Computed values

| formula | case | theory | remark | result |
|---|---|---|---|---|
| trisilylamine adsorbed on bare monoclinic ZrO2(-111) | coverage 0.75 per nm², intact | r2SCAN+rVV10 | at best metastable, as a reacted form is lower in r2SCAN+rVV10 | deformation energy of the substrate 0.96 eV; E_def(adsorbate) 2.25 eV; interaction energy of the deformed adsorbate and surface -4.81 eV; non-local van der Waals contribution to the adsorption energy -0.56 eV |
| BEt3 adsorbed on hydroxylated α-Al2O3(0001), with 15.3 bridging OH per nm² | coverage 0.73 per nm², intact | r2SCAN+rVV10 | - | deformation energy of the substrate 0.01 eV; E_def(adsorbate) 0.02 eV; interaction energy of the deformed adsorbate and surface -0.78 eV; non-local van der Waals contribution to the adsorption energy -0.46 eV |
| SOCl2 adsorbed on α-cristobalite SiO2(101) with 2.4 × 10¹⁴ OSiMe3 and 2.4 × 10¹⁴ OH per cm² | coverage 0.61 per nm², intact | r2SCAN+rVV10 | distant slab atoms move, so it may depend on the cell's size; one of several forms of this termination; at best metastable, as a reacted form is lower in r2SCAN+rVV10 | deformation energy of the substrate 0.18 eV; E_def(adsorbate) 0.01 eV; interaction energy of the deformed adsorbate and surface -0.70 eV; non-local van der Waals contribution to the adsorption energy -0.38 eV; ΔZPE_ads 0.02 eV; highest normal-mode wavenumber of the adsorbate in the harmonic approximation 1232 1/cm |
| HfCl4 adsorbed on zinc-blende ZnS(110), with one H2S for each top Zn, a third of them split into SH and H | coverage 0.82 per nm², intact | r2SCAN+rVV10 | at best metastable, as a reacted form is lower in r2SCAN+rVV10 | deformation energy of the substrate 0.16 eV; E_def(adsorbate) 0.45 eV; interaction energy of the deformed adsorbate and surface -1.56 eV; non-local van der Waals contribution to the adsorption energy -0.37 eV; ΔZPE_ads 0.01 eV; highest normal-mode wavenumber of the adsorbate in the harmonic approximation 376 1/cm |
| HF adsorbed on an amorphous HfO2 surface carrying 6.7 F per nm² | coverage 0.84 per nm², intact | r2SCAN+rVV10 | one small patch, and a learned potential made the glass; the surface is metastable, as it has a lower form; at best metastable, as a reacted form is lower in r2SCAN+rVV10; a bond of the surface opens | deformation energy of the substrate 0.40 eV; E_def(adsorbate) 0.26 eV; interaction energy of the deformed adsorbate and surface -1.82 eV; non-local van der Waals contribution to the adsorption energy -0.08 eV; ΔZPE_ads 0.07 eV; highest normal-mode wavenumber of the adsorbate in the harmonic approximation 2237 1/cm |
| tricarbonyl(2,3-dimethylbutadiene)ruthenium adsorbed on β-Si3N4(0001) with 6.0 F and 6.0 NH per nm² | coverage 0.67 per nm², intact | r2SCAN+rVV10 | - | deformation energy of the substrate 0.01 eV; E_def(adsorbate) 0.03 eV; interaction energy of the deformed adsorbate and surface -0.68 eV; non-local van der Waals contribution to the adsorption energy -0.46 eV |
| SiI4 on a Si(100)-(2×1) slab whose dimer atoms each carry one Cl | coverage 0.85 per nm², intact | r2SCAN+rVV10 | - | deformation energy of the substrate 0.00 eV; E_def(adsorbate) 0.00 eV; interaction energy of the deformed adsorbate and surface -0.42 eV; non-local van der Waals contribution to the adsorption energy -0.32 eV; ΔZPE_ads 0.01 eV; highest normal-mode wavenumber of the adsorbate in the harmonic approximation 407 1/cm |
| 1,3-dimethylimidazol-2-ylidene adsorbed on bare α-MoO3(010) | coverage 0.77 per nm², intact | r2SCAN+rVV10 | - | deformation energy of the substrate 2.74 eV; E_def(adsorbate) 0.22 eV; interaction energy of the deformed adsorbate and surface -5.67 eV; non-local van der Waals contribution to the adsorption energy -0.40 eV |
| AlMe2Cl adsorbate on pristine Ni(100) | coverage 1.04 per nm², intact | r2SCAN+rVV10 | at best metastable, as a reacted form is lower in r2SCAN+rVV10 | deformation energy of the substrate 0.21 eV; E_def(adsorbate) 2.90 eV; interaction energy of the deformed adsorbate and surface -5.26 eV; non-local van der Waals contribution to the adsorption energy -0.52 eV |
| MeOH adsorbed on fluorinated anatase TiO2(101), with 5.2 terminal F and 5.2 bridging F per nm² | coverage 0.86 per nm², intact | r2SCAN+rVV10 | - | deformation energy of the substrate 0.92 eV; E_def(adsorbate) 0.04 eV; interaction energy of the deformed adsorbate and surface -1.57 eV; non-local van der Waals contribution to the adsorption energy -0.21 eV; ΔZPE_ads 0.09 eV; highest normal-mode wavenumber of the adsorbate in the harmonic approximation 3537 1/cm |
| SiH2I2 adsorbed on a free monolayer of MoS2 | coverage 0.72 per nm², intact | r2SCAN+rVV10 | - | deformation energy of the substrate 0.00 eV; E_def(adsorbate) 0.00 eV; interaction energy of the deformed adsorbate and surface -0.43 eV; non-local van der Waals contribution to the adsorption energy -0.33 eV; ΔZPE_ads 0.01 eV; highest normal-mode wavenumber of the adsorbate in the harmonic approximation 2260 1/cm |
| HexSH adsorbed on bare TiN(100) | coverage 0.86 per nm², intact | r2SCAN+rVV10 | - | deformation energy of the substrate 0.05 eV; E_def(adsorbate) 0.04 eV; interaction energy of the deformed adsorbate and surface -1.35 eV; non-local van der Waals contribution to the adsorption energy -0.63 eV |
| Et2S adsorbed on bare Cu(111) | coverage 1.14 per nm², intact | r2SCAN+rVV10 | - | deformation energy of the substrate 0.09 eV; E_def(adsorbate) 0.05 eV; interaction energy of the deformed adsorbate and surface -1.41 eV; non-local van der Waals contribution to the adsorption energy -0.50 eV |
| Mo(CO)6 adsorbed on diamond(100)-(2×1), with one H on each dimer atom | coverage 0.99 per nm², intact | r2SCAN+rVV10 | - | deformation energy of the substrate 0.00 eV; E_def(adsorbate) 0.01 eV; interaction energy of the deformed adsorbate and surface -0.38 eV; non-local van der Waals contribution to the adsorption energy -0.34 eV |
| MeOH adsorbed on Mo(110), with half a layer of O in threefold hollows (2×1) | coverage 0.89 per nm², intact | r2SCAN+rVV10 | - | deformation energy of the substrate 0.09 eV; E_def(adsorbate) 0.05 eV; interaction energy of the deformed adsorbate and surface -1.16 eV; non-local van der Waals contribution to the adsorption energy -0.27 eV; ΔZPE_ads 0.06 eV; highest normal-mode wavenumber of the adsorbate in the harmonic approximation 3596 1/cm |
| (2,4-dimethylpentadienyl)(ethylcyclopentadienyl)ruthenium adsorbed on bare RuO2(110) | coverage 0.85 per nm², intact | r2SCAN+rVV10 | the slab's magnetism is unchecked; the slab's magnetism is probably much exaggerated | deformation energy of the substrate 0.25 eV; E_def(adsorbate) 1.39 eV; interaction energy of the deformed adsorbate and surface -3.58 eV; non-local van der Waals contribution to the adsorption energy -0.92 eV |
| Br* on clean Ru(0001) | coverage 0.99 per nm² | r2SCAN+rVV10 | - | deformation energy of the substrate 0.04 eV; interaction energy of the deformed adsorbate and surface -4.01 eV; non-local van der Waals contribution to the adsorption energy -0.24 eV; ΔZPE_ads 0.02 eV; highest normal-mode wavenumber of the adsorbate in the harmonic approximation 226 1/cm |
| NH3/a-Si2N2O (surface groups per nm²: 1.7 NH2, 3.4 OH, 3.4 NH) | coverage 0.85 per nm², intact | r2SCAN+rVV10 | one small patch, and a learned potential made the glass; the surface is metastable, as it has a lower form | deformation energy of the substrate 0.35 eV; E_def(adsorbate) 0.00 eV; interaction energy of the deformed adsorbate and surface -1.09 eV; non-local van der Waals contribution to the adsorption energy -0.11 eV; ΔZPE_ads 0.12 eV; highest normal-mode wavenumber of the adsorbate in the harmonic approximation 3573 1/cm |
| benzene adsorbed on bare Cu2O(111) | coverage 0.81 per nm², intact | r2SCAN+rVV10 | - | deformation energy of the substrate 0.48 eV; E_def(adsorbate) 0.09 eV; interaction energy of the deformed adsorbate and surface -1.79 eV; non-local van der Waals contribution to the adsorption energy -0.45 eV |
| Ta(NMe2)5 adsorbed on AlN(0001), with NH2 on three in four of the top Al atoms and NH3 on the rest | coverage 1.00 per nm², intact | r2SCAN+rVV10 | the slab has an unscreened polarization field | deformation energy of the substrate 0.00 eV; E_def(adsorbate) 0.06 eV; interaction energy of the deformed adsorbate and surface -0.82 eV; non-local van der Waals contribution to the adsorption energy -0.68 eV |
| oxygen atom adsorbed on the clean (100) facet of TiC | coverage 0.82 per nm² | r2SCAN+rVV10 | - | deformation energy of the substrate 0.34 eV; interaction energy of the deformed adsorbate and surface -5.68 eV; non-local van der Waals contribution to the adsorption energy -0.09 eV; ΔZPE_ads 0.09 eV; highest normal-mode wavenumber of the adsorbate in the harmonic approximation 1077 1/cm |